rhombohedral Pb26CsSe26Br in R3m by HSEsol → ΔEf -0.62 eV atom⁻¹